According to r2SCAN+D3(BJ), cotunnite-type CaF₂ (remark: doubtful: it includes the strain energy of another functional's geometry) has a ΔE vs. fluorite phase of 28.88 meV atom⁻¹.
At the MACE-MPA-0 (machine-learned potential) level, InAl₄P₅ (space group No. 119) shows an atomic volume of 21.8 Å³ per atom.